Simulation summary

| Crystal | System | Theory | Remark | Height above the mid-plane of the sheet [angstrom] |
|---|---|---|---|---|
| one Sc atom on free-standing monolayer h-BN with a single N vacancy | where it lands from above | r²SCAN+rVV10 | this method missed its lab check | 2.03 |